crystal	space group	theory	formation energy [eV/atom]
ordered Sn<sub>0.4</sub>Si<sub>0.2</sub>Ge<sub>0.4</sub>	C2/m	r²SCAN	0.32